Simulation summary

MgSnSb2 [I-42d], Mg vacancy by HSE06 (remark: further charges may be stable) -> transition level above valence band (0/-2) 0.45 eV, transition level below conduction band (0/-2) 0.57 eV